crystal	space group	case	functional	cell volume per atom [Å³/atom]
trigonal Sn2TiS6	P-3m1	-1.6% biaxial strain in the (0001) plane	CHGNet 0.3.0+D3(BJ) (machine-learned potential)	20.7